DFT results

At the r2SCAN meta-GGA level, the (012) dysprosium orthoaluminate perovskite surface shows a surface energy σ of 1.87 J/m².
According to r²SCAN+rVV10, the (110) Ba2PdHO2 surface (space group Immm) has a surface energy σ of 0.72 J/m².
At the HSE06 hybrid DFT level, YbCu7Mn4AlGe3Se16 (space group P1) shows an atomic volume of 23.6 Å3/atom.
At the r2SCAN meta-GGA level, the (010) surface of MoO3 (space group Cc) shows a surface energy σ of 0.59 J/m².
At the HSE06 hybrid DFT level, ordered Hg0.3125Cd0.6875P2 (space group P1) shows a calculated bandgap of 2.06 eV.
At the r2SCAN meta-GGA level, Ba3NiCu2 (space group Cmcm) shows a mass density of 4.95 g/cc, an energy above the lowest-energy combination of other phases of 76 meV atom⁻¹, an atomization energy per atom of 3.05 eV atom⁻¹ and a DOS at E_F of 0.75 per eV per atom.
According to r2SCAN meta-GGA, half-Heusler ScAuSn (space group F-43m) has a rigidity modulus of 51 GPa and a Young's modulus (Y) of 131 GPa.
At the r2SCAN meta-GGA level, Mg2NbN3 (space group C2/m) shows a net spin moment of 0.00 μB per atom.
According to r2SCAN meta-GGA, MgTi4VC4N2 (space group P-3m1) has a largest atom-resolved magnetic moment of 0.10 μB, a J_s of 0.01 T and a spin polarization ratio at the Fermi energy (absolute value) of 9 %.
At the HSE06 hybrid DFT level, Na4Ca2GeSe2 (space group P-3m1) shows a calculated bandgap of 0.78 eV.
According to r2SCAN meta-GGA, the (0001) Ni2Al4Se surface (space group R-3m) has a surface energy σ of 0.04 J/m².
At the r²SCANh level, Sr7Ta2O12 (space group P2/c) shows a mass density of 5.96 g/cc and an energy above the lowest-energy combination of other phases of 7 meV atom⁻¹.